Simulation summary

Task: estimate the r2SCAN+U result for PuTiO5 (C2/m).
Answer: dNN(Pu–O) 1.82 Å and dNN(Ti–O) 1.86 Å

Task: estimate the r2SCAN result for CaNi5Si3 (Cmcm).
Answer: dNN(Ni–Si) 2.20 Å and dNN(Ca–Si) 3.08 Å